First-principles data

formula & functional & elastic constant C$_{44}$ [GPa] & elastic constant C$_{55}$ [GPa] & elastic constant C$_{66}$ [GPa] & elastic constant C$_{14}$ [GPa] & elastic constant C$_{15}$ [GPa] & elastic constant C$_{16}$ [GPa] \\
\hline
hohmannite (Fe$_{2}$O(SO$_{4}$)$_{2}$·8H$_{2}$O) & r2SCAN+U+rVV10 & 16.7 & 15.9 & 19.0 & 0.4 & 8.7 & 3.1 \\